Calculated properties

Calculations on trirutile LiMgFeF6 (space group P42nm) with PBE+U yield a calculated least direct gap of 3.22 eV.

With r²SCAN+D3, we obtain for rhombohedral La2TeI2 (space group R-3m) a formation energy of -1.74 eV per atom.

Calculations on monoclinic Li2RhO3 (lithium rhodium oxide) (space group C2/m) (double counting: following, kelvin: 600) with PBEsol+DMFT at 600 K, paramagnetic yield a paramagnet's gap by DMFT of 0.0 eV, a mass enhancement by DMFT of 1.8, an electronic heat capacity coefficient γ by DMFT, per formula unit of 30.6 mJ/(mol K²), a paramagnet's largest lasting local moment along one axis by DMFT of 0.6 μB and a largest instantaneous local moment along one axis by DMFT of 1.40 μB.

Calculations on hexagonal EuIn2 intermetallic (space group P63/mmc) with DFT-r2SCAN yield a formation energy of -0.65 eV per atom.

With DFT-r2SCAN, we obtain for Be3AlC2 (space group P63/mmc) a volume of 8.3 Å³ per atom.

With PBE linear response, Monte Carlo, we obtain for cubic FeIrGe (iron iridium germanide) (space group F-43m) (transition: Curie) a Curie temperature by linear response of 731 K.

With DFT-r2SCAN, we obtain for monoclinic BiCdO2Cl (space group P21/m) a shear modulus of 14 GPa and a Young's modulus of 38 GPa.

With r²SCAN+U, we obtain for triclinic K2MnMo2O8 (potassium manganese molybdenum oxide) (space group P1) a density of 3.37 g/cm³ and an energy above competing phases of 45 meV/atom.

Calculations on rhombohedral Zr2Co3Be intermetallic (space group R-3m) with DFT-r2SCAN yield a net magnetic moment of 0.51 μB per atom.

With r²SCAN+rVV10, we obtain for monoclinic Ti3Nb4C (titanium niobium carbide) (space group C2/m) a density of 6.88 g/cm³, a cohesive energy of 6.41 eV/atom and a states at Fermi level of 1.10 per eV per atom.

With DFT-HSE06, we obtain for cubic KAlH4 (potassium aluminum hydride) (space group F-43m) a calculated band gap of 5.69 eV.

With HSEsol, we obtain for tetragonal Zn4SbPI2 (space group I-4) a volume of 27.7 Å³ per atom.